Simulation summary

crystal  space group  case  functional  remark  result
wurtzite GaN  P63mc  Cl migration by the interstitial mechanism, path: the lowest for long-range travel, charge +1  HSE06  a rival form or path lies close; not checked against measurements  activation volume for migration (positive when the barrier increases with pressure) 1.4 Å³; strain derivative of the migration barrier for biaxial strain in the (001) plane (tensile positive) -200 meV/%; lower limit over orientations of the slope of hopping barrier versus tensile strain, uniaxial loading along [100] -112 meV/%; highest change in migration barrier per unit tensile strain over all orientations, uniaxial stress along [100] 19 meV/%
gallium(III) arsenide (GaAs)  -  Ti diffusing interstitially, path: the lowest for long-range travel, charge +2  PBEsol  the same calculation in r2SCAN missed its lab check  activation volume for migration (positive when the barrier increases with pressure) 11.7 Å³; lowest slope of migration energy vs. tensile biaxial strain in the (001) plane among hop orientations -77 meV/%; highest slope of migration energy vs. tensile biaxial strain in the (001) plane among hop orientations -46 meV/%; lower limit over orientations of the slope of hopping barrier versus tensile strain, uniaxial loading along [110] -38 meV/%; highest change in migration barrier per unit tensile strain over all orientations, uniaxial stress along [110] -19 meV/%
zinc-blende GaP  F-43m  Al migration by the vacancy mechanism, path: the lowest for long-range travel, on Ga's site, paired with a vacancy of Ga, charge -3  PBEsol  a rival form or path lies close; not checked against measurements  activation volume for migration (positive when the barrier increases with pressure) 1.0 Å³; lowest slope of migration energy vs. tensile biaxial strain in the (001) plane among hop orientations -49 meV/%; highest slope of migration energy vs. tensile biaxial strain in the (001) plane among hop orientations 79 meV/%; lower limit over orientations of the slope of hopping barrier versus tensile strain, uniaxial loading along [110] -25 meV/%; highest change in migration barrier per unit tensile strain over all orientations, uniaxial stress along [110] 55 meV/%
bcc tantalum metal  -  vacancy-mediated Cu diffusion on the Ta sublattice, path: the lowest for long-range travel  PBEsol  this method missed its lab check  activation volume for migration (positive when the barrier increases with pressure) 2.3 Å³; strain derivative of the migration barrier for biaxial strain in the (110) plane (tensile positive) -28 meV/%; strain derivative of the migration barrier for uniaxial stress along [100] (tensile strain positive) -8 meV/%
diamond (carbon)  -  B diffusing interstitially, path: the lowest for long-range travel, charge +1  r2SCAN  a rival form or path lies close; this method missed its lab check  activation volume for migration (positive when the barrier increases with pressure) -1.3 Å³; lowest slope of migration energy vs. tensile biaxial strain in the (001) plane among hop orientations -10 meV/%; highest slope of migration energy vs. tensile biaxial strain in the (001) plane among hop orientations 105 meV/%; lower limit over orientations of the slope of hopping barrier versus tensile strain, uniaxial loading along [110] -180 meV/%; highest change in migration barrier per unit tensile strain over all orientations, uniaxial stress along [110] 170 meV/%
4H-silicon carbide  -  N diffusing interstitially, path: the lowest for long-range travel within one plane, charge 0  PBEsol  a rival form or path lies close; not checked against measurements  activation volume for migration (positive when the barrier increases with pressure) -1.0 Å³
cubic Y2O3  Ia-3  C migration by the vacancy mechanism, path: the lowest for long-range travel, on O's site, paired with a vacancy of O, charge 0  HSE06  a rival form or path lies close; not checked against measurements  activation volume for migration (positive when the barrier increases with pressure) 9.9 Å³; lowest slope of migration energy vs. tensile biaxial strain in the (001) plane among hop orientations -209 meV/%; highest slope of migration energy vs. tensile biaxial strain in the (001) plane among hop orientations 7 meV/%; lower limit over orientations of the slope of hopping barrier versus tensile strain, uniaxial loading along [110] -95 meV/%; highest change in migration barrier per unit tensile strain over all orientations, uniaxial stress along [110] 15 meV/%
Al  Fm-3m  Cu migration by the vacancy mechanism, path: the lowest for long-range travel, on Al's site, paired with a vacancy of Al  PBEsol  a rival form or path lies close; this method missed its lab check  activation volume for migration (positive when the barrier increases with pressure) 4.3 Å³; lowest slope of migration energy vs. tensile biaxial strain in the (111) plane among hop orientations -41 meV/%; highest slope of migration energy vs. tensile biaxial strain in the (111) plane among hop orientations -8 meV/%; lower limit over orientations of the slope of hopping barrier versus tensile strain, uniaxial loading along [100] -32 meV/%; highest change in migration barrier per unit tensile strain over all orientations, uniaxial stress along [100] 6 meV/%
β-gallium(III) oxide  C2/m  Mg diffusing interstitially, path: the lowest for long-range travel along one line, charge +2  r2SCAN  a rival form or path lies close; not checked against measurements  activation volume for migration (positive when the barrier increases with pressure) -2.4 Å³; strain derivative of the migration barrier for biaxial strain in the (001) plane (tensile positive) -5 meV/%; strain derivative of the migration barrier for uniaxial stress along [100] (tensile strain positive) -5 meV/%
hexagonal lanthana  P-3m1  vacancy-mediated Hf diffusion on the La sublattice, path: the lowest for long-range travel within one plane, charge -2  PBEsol  a rival form or path lies close; not checked against measurements  activation volume for migration (positive when the barrier increases with pressure) 15.5 Å³; strain derivative of the migration barrier for biaxial strain in the (001) plane (tensile positive) -170 meV/%; lower limit over orientations of the slope of hopping barrier versus tensile strain, uniaxial loading along [100] -130 meV/%; highest change in migration barrier per unit tensile strain over all orientations, uniaxial stress along [100] 135 meV/%
alpha-titanium  -  vacancy-mediated In diffusion on the Ti sublattice, path: the lowest for long-range travel within one plane  RPBE  a rival form or path lies close; the same calculation in PBEsol missed its lab check  activation volume for migration (positive when the barrier increases with pressure) -1.8 Å³; strain derivative of the migration barrier for biaxial strain in the (001) plane (tensile positive) 15 meV/%; lower limit over orientations of the slope of hopping barrier versus tensile strain, uniaxial loading along [100] -36 meV/%; highest change in migration barrier per unit tensile strain over all orientations, uniaxial stress along [100] 66 meV/%
niobium metal (Nb)  -  N diffusing interstitially, path: the lowest for long-range travel  PBEsol  an unconfirmed saddle; this method missed its lab check  activation volume for migration (positive when the barrier increases with pressure) 2.2 Å³
molybdenum (Mo)  -  vacancy-mediated Mn diffusion on the Mo sublattice, path: the lowest for long-range travel  r2SCAN  a rival form or path lies close; the same calculation in PBEsol missed its lab check  activation volume for migration (positive when the barrier increases with pressure) -0.7 Å³; lowest slope of migration energy vs. tensile biaxial strain in the (110) plane among hop orientations -40 meV/%; highest slope of migration energy vs. tensile biaxial strain in the (110) plane among hop orientations 55 meV/%; lower limit over orientations of the slope of hopping barrier versus tensile strain, uniaxial loading along [100] -13 meV/%; highest change in migration barrier per unit tensile strain over all orientations, uniaxial stress along [100] 15 meV/%
bixbyite In2O3  Ia-3  Be migration by the interstitial mechanism, path: the lowest for long-range travel, charge +2  PBEsol  a rival form or path lies close; not checked against measurements  activation volume for migration (positive when the barrier increases with pressure) -5.6 Å³; lowest slope of migration energy vs. tensile biaxial strain in the (001) plane among hop orientations -29 meV/%; highest slope of migration energy vs. tensile biaxial strain in the (001) plane among hop orientations 117 meV/%; lower limit over orientations of the slope of hopping barrier versus tensile strain, uniaxial loading along [110] -37 meV/%; highest change in migration barrier per unit tensile strain over all orientations, uniaxial stress along [110] 115 meV/%
copper (Cu)  -  vacancy-mediated Ag diffusion on the Cu sublattice, path: the lowest for long-range travel  r2SCAN  the same calculation in PBEsol missed its lab check  activation volume for migration (positive when the barrier increases with pressure) 1.8 Å³; lowest slope of migration energy vs. tensile biaxial strain in the (111) plane among hop orientations -31 meV/%; highest slope of migration energy vs. tensile biaxial strain in the (111) plane among hop orientations -15 meV/%; lower limit over orientations of the slope of hopping barrier versus tensile strain, uniaxial loading along [100] -61 meV/%; highest change in migration barrier per unit tensile strain over all orientations, uniaxial stress along [100] 33 meV/%
rock-salt ZrN  Fm-3m  As migration by the vacancy mechanism, path: the lowest for long-range travel, on N's site, paired with a vacancy of N  RPBE  a rival form or path lies close; not checked against measurements  activation volume for migration (positive when the barrier increases with pressure) 4.3 Å³; lowest slope of migration energy vs. tensile biaxial strain in the (001) plane among hop orientations -369 meV/%; highest slope of migration energy vs. tensile biaxial strain in the (001) plane among hop orientations 34 meV/%; lower limit over orientations of the slope of hopping barrier versus tensile strain, uniaxial loading along [100] -152 meV/%; highest change in migration barrier per unit tensile strain over all orientations, uniaxial stress along [100] 179 meV/%
θ-Al2O3  C2/m  Mg migration by the interstitial mechanism, path: the lowest for long-range travel along one line, charge +2  r2SCAN  a rival form or path lies close; not checked against measurements  activation volume for migration (positive when the barrier increases with pressure) 1.3 Å³; strain derivative of the migration barrier for biaxial strain in the (001) plane (tensile positive) -54 meV/%; strain derivative of the migration barrier for uniaxial stress along [100] (tensile strain positive) 1 meV/%
rutile stannic oxide  P4_2/mnm  Cl diffusing interstitially, path: the lowest for long-range travel along one line, charge +1  HSE06  a rival form or path lies close; not checked against measurements  activation volume for migration (positive when the barrier increases with pressure) 0.0 Å³; strain derivative of the migration barrier for biaxial strain in the (001) plane (tensile positive) -109 meV/%; lower limit over orientations of the slope of hopping barrier versus tensile strain, uniaxial loading along [100] -58 meV/%; highest change in migration barrier per unit tensile strain over all orientations, uniaxial stress along [100] 12 meV/%
aluminum nitride (AlN)  -  vacancy-mediated Zn diffusion on the Al sublattice, path: the lowest for long-range travel within one plane, charge -4  PBEsol  the pair may not be bound; a rival form or path lies close; not checked against measurements  activation volume for migration (positive when the barrier increases with pressure) -1.7 Å³; strain derivative of the migration barrier for biaxial strain in the (001) plane (tensile positive) 89 meV/%; lower limit over orientations of the slope of hopping barrier versus tensile strain, uniaxial loading along [100] -26 meV/%; highest change in migration barrier per unit tensile strain over all orientations, uniaxial stress along [100] 122 meV/%
orthorhombic nickel monosilicide  Pnma  N diffusing interstitially, path: the lowest for long-range travel along one line  r2SCAN  a rival form or path lies close; not checked against measurements  activation volume for migration (positive when the barrier increases with pressure) 2.5 Å³; strain derivative of the migration barrier for biaxial strain in the (001) plane (tensile positive) 16 meV/%; strain derivative of the migration barrier for uniaxial stress along [100] (tensile strain positive) -105 meV/%
C54 TiSi2  Fddd  N migration by the interstitial mechanism, path: the lowest for long-range travel along one line  PBEsol  a rival form or path lies close; not checked against measurements  activation volume for migration (positive when the barrier increases with pressure) -0.6 Å³; strain derivative of the migration barrier for biaxial strain in the (001) plane (tensile positive) -27 meV/%; strain derivative of the migration barrier for uniaxial stress along [100] (tensile strain positive) -21 meV/%
HZO (HfZrO4)  Pc  Fe diffusing interstitially, an ordered alloy, path: the lowest for long-range travel along one line, charge +3  r2SCAN  a change of spin could lower the barrier; a rival form or path lies close; not checked against measurements  activation volume for migration (positive when the barrier increases with pressure) -2.6 Å³
silicon (Si)  -  Ni diffusing interstitially, path: the lowest for long-range travel, charge 0  PBEsol  a rival form or path lies close; the same calculation in r2SCAN missed its lab check  activation volume for migration (positive when the barrier increases with pressure) -3.4 Å³; lowest slope of migration energy vs. tensile biaxial strain in the (001) plane among hop orientations 22 meV/%; highest slope of migration energy vs. tensile biaxial strain in the (001) plane among hop orientations 27 meV/%; lower limit over orientations of the slope of hopping barrier versus tensile strain, uniaxial loading along [110] 8 meV/%; highest change in migration barrier per unit tensile strain over all orientations, uniaxial stress along [110] 17 meV/%
iridium (Ir)  -  N diffusing interstitially, path: the lowest for long-range travel  RPBE  the same calculation in PBEsol missed its lab check  activation volume for migration (positive when the barrier increases with pressure) 0.7 Å³; lowest slope of migration energy vs. tensile biaxial strain in the (111) plane among hop orientations -140 meV/%; highest slope of migration energy vs. tensile biaxial strain in the (111) plane among hop orientations 20 meV/%; strain derivative of the migration barrier for uniaxial stress along [100] (tensile strain positive) -6 meV/%
ruthenium metal (Ru)  -  vacancy-mediated Re diffusion on the Ru sublattice, path: the lowest for long-range travel  PBEsol  a rival form or path lies close; this method missed its lab check  activation volume for migration (positive when the barrier increases with pressure) 2.5 Å³; strain derivative of the migration barrier for biaxial strain in the (001) plane (tensile positive) -89 meV/%; lower limit over orientations of the slope of hopping barrier versus tensile strain, uniaxial loading along [100] -64 meV/%; highest change in migration barrier per unit tensile strain over all orientations, uniaxial stress along [100] 27 meV/%
CaF2-type cobalt disilicide  -  vacancy-mediated Nb diffusion on the Co sublattice, path: the lowest for long-range travel  r2SCAN  a rival form or path lies close; not checked against measurements  activation volume for migration (positive when the barrier increases with pressure) 6.4 Å³; lowest slope of migration energy vs. tensile biaxial strain in the (001) plane among hop orientations -239 meV/%; highest slope of migration energy vs. tensile biaxial strain in the (001) plane among hop orientations 137 meV/%; lower limit over orientations of the slope of hopping barrier versus tensile strain, uniaxial loading along [100] -144 meV/%; highest change in migration barrier per unit tensile strain over all orientations, uniaxial stress along [100] 91 meV/%
platinum (Pt)  -  B diffusing interstitially, path: the lowest for long-range travel  PBEsol  this method missed its lab check  activation volume for migration (positive when the barrier increases with pressure) 2.6 Å³; lowest slope of migration energy vs. tensile biaxial strain in the (111) plane among hop orientations -259 meV/%; highest slope of migration energy vs. tensile biaxial strain in the (111) plane among hop orientations 38 meV/%; strain derivative of the migration barrier for uniaxial stress along [100] (tensile strain positive) -8 meV/%
CuAu-I ordered InGaAs2  P-4m2  Be diffusing interstitially, an ordered alloy, path: the lowest for long-range travel within one plane, charge +2  r2SCAN  a rival form or path lies close; not checked against measurements  activation volume for migration (positive when the barrier increases with pressure) 1.4 Å³; strain derivative of the migration barrier for biaxial strain in the (001) plane (tensile positive) -11 meV/%; minimum strain derivative of the migration barrier over orientations, for tensile strain under uniaxial stress along [100] of the tetragonal cell -20 meV/%; max. dE_m/dε over orientations (uniaxial stress ∥ [100], tetragonal cell, tensile ε > 0) 9 meV/%
theta-TaN  P-6m2  C migration by the interstitial mechanism, path: the lowest for long-range travel  RPBE  a rival form or path lies close; a doubtful electronic state; not checked against measurements  activation volume for migration (positive when the barrier increases with pressure) -1.0 Å³; strain derivative of the migration barrier for biaxial strain in the (001) plane (tensile positive) -147 meV/%; lower limit over orientations of the slope of hopping barrier versus tensile strain, uniaxial loading along [100] -120 meV/%; highest change in migration barrier per unit tensile strain over all orientations, uniaxial stress along [100] -18 meV/%
tetragonal germania  -  Cl diffusing interstitially, path: the lowest for long-range travel along one line, charge +1  HSE06  a rival form or path lies close; not checked against measurements  activation volume for migration (positive when the barrier increases with pressure) -2.7 Å³; strain derivative of the migration barrier for biaxial strain in the (001) plane (tensile positive) 121 meV/%; lower limit over orientations of the slope of hopping barrier versus tensile strain, uniaxial loading along [100] -9 meV/%; highest change in migration barrier per unit tensile strain over all orientations, uniaxial stress along [100] 75 meV/%
cubic scandia  Ia-3  C diffusing interstitially, path: the lowest for long-range travel, charge +4  HSE06  a rival form or path lies close; not checked against measurements  activation volume for migration (positive when the barrier increases with pressure) -0.9 Å³; lowest slope of migration energy vs. tensile biaxial strain in the (001) plane among hop orientations -91 meV/%; highest slope of migration energy vs. tensile biaxial strain in the (001) plane among hop orientations 72 meV/%; lower limit over orientations of the slope of hopping barrier versus tensile strain, uniaxial loading along [110] -46 meV/%; highest change in migration barrier per unit tensile strain over all orientations, uniaxial stress along [110] 86 meV/%
ferroelectric orthorhombic hafnia  -  B diffusing interstitially, path: the lowest for long-range travel along one line, charge -1  HSE06  a rival form or path lies close; not checked against measurements  activation volume for migration (positive when the barrier increases with pressure) 4.5 Å³; strain derivative of the migration barrier for biaxial strain in the (001) plane (tensile positive) -27 meV/%; strain derivative of the migration barrier for uniaxial stress along [100] (tensile strain positive) -17 meV/%